First-principles data

optB88-vdW run on AuHf2, slab model of the (110) surface, ~9 Å thick, outermost Au replaced by Cd finished: calculated bandgap energy = 0.00 eV
PBEsol run on Zn3SSe2 in P3m1 finished: calculated bandgap energy = 1.17 eV